First-principles data

Within rev-vdW-DF2//r²SCAN+rVV10, the reaction HCl(g) → HCl(surface, split or whole) on hydroxylated α-quartz SiO2(0001) (9.7 geminal silanols/nm²) after adsorption of 2.8 HCl/nm² (1.44 nm² slab cell) (remark: not checked against measurements) is found to have a mean energy change of the reaction on going from zero to this coverage of -0.30 eV and a ΔE_r averaged over the coverage interval starting at 1.4 nm⁻² and ending at this coverage of -0.30 eV.

an isolated Ni⁰–Rh⁰ atom pair (in the lowest electronic state located) was studied in scalar-relativistic r²SCAN, where its energy of the highest occupied orbital at an internuclear distance of 0.7 Å equals -4.50 eV, its energy of the highest occupied orbital at an internuclear distance of 0.8 Å equals -4.59 eV, its energy of the highest occupied orbital at an internuclear distance of 0.9 Å equals -4.64 eV, its energy of the highest occupied orbital at an internuclear distance of 1 Å equals -4.56 eV, its energy of the highest occupied orbital at an internuclear distance of 1.1 Å equals -4.39 eV and its energy of the highest occupied orbital at an internuclear distance of 1.2 Å equals -3.58 eV.

Ge_N in aluminum nitride (AlN) (charge 0, spin 1/2, about C1 symmetry, nucleus: Al with 3 N at 1.85 to 1.88 Å and 1 Ge at 2.28 Å, 2.28 Å from the atom with the most spin) was studied in PBEsol on HSE06 geometries (remark: the isotropic part lacks core polarization), where its a_iso(²⁷Al) equals 91.2 MHz and its ²⁷Al dipolar hyperfine coupling b (A_∥ = a_iso + 2b) equals 15.9 MHz.

The H_i–Mg_Al center in α-alumina [#167] (charge 0, C1 symmetry, atom: the defect's H, with 1 O and 1 Mg as neighbours) was studied in r²SCAN, where its Einstein wavenumber ν̃_E in the stiffest direction with the remaining atoms held fixed equals 2994 1/cm, its ν̃_E (intermediate-stiffness axis, all other atoms fixed) equals 1338 1/cm and its lowest vibrational wavenumber from the single-atom partial Hessian (all other atoms frozen) equals 971 1/cm.

the aqueous conversion of [Sc(C5H7O2)(H2O)5]²⁺ (capped trigonal prismatic, singlet, ligand bound by 2 carbonyl O) to [Sc(C5H7O2)(H2O)6]²⁺ (square antiprismatic, singlet, ligand bound by 2 carbonyl O) (balanced by liquid water; ligand, in any protonation state: acetylacetonate) was studied in r²SCAN-D4/SMD//B3LYP-D4 with no outer waters (remark: not checked against measurements), where its standard-state Gibbs free energy change (25 °C) equals 8.8 kJ/mol.

Within PBEsol on r²SCAN+rVV10 geometries, a shorted capacitor of wurtzite Al0.67Sc0.33N (0001) on Pt(111) and under Ti-ended TiN(111) (8 cation planes thick, ordered alloy with zigzag chains of the rarer cation, fcc Pt and rock-salt TiN strained to fit the film, abrupt single-domain model, at the top electrode) (remark: the same calculation in r2SCAN+rVV10 missed its lab check; the top electrode is strained by up to 5.6%; includes any change in the interface's bonding) is found to have a Δφ_Bn on switching P from pointing toward the electrode to pointing away from it of -0.90 eV.

Within HSE06 on r²SCAN geometries, a Ga atom (neighbours O at 1.87, 1.90, 1.93, 1.98 and 2.02 Å; nearest metal Ga at 2.86 Å; 4.14 Å from the defect) at an O vacancy (charge +1; the missing O was bonded to 2 Ga; nearest metals Ga at 1.7 Å, Ga at 1.9 Å, Ga at 2.6 Å, In at 3.3 Å and In at 3.6 Å) in amorphous indium gallium oxide with an atomic In:Ga ratio of 1:2 (remark: a learned potential made the glass; this form is never the stable one in HSE06) is found to have a s-channel spin population in the atom's projector augmented-wave sphere of 0.002 electrons, a p spin population ρ_p inside the atom's PAW sphere of 0.002 electrons and a d component of the site-projected spin magnetisation (PAW sphere) of 0.001 electrons.

Within r²SCAN + Landauer transport, the B20 CoSi(001) / about 10 Å of melt-quenched TiN / B20 CoSi(001) junction (mean of 3 small samples, listed from the bottom up, close-packed rows parallel) (remark: this method missed its lab check on sharp joins of pure metals; a learned potential made the glass; the film is partly ordered; sensitive to the cell, as the crystal has few channels) is found to have a resistance-area product of 89.2 fΩ m².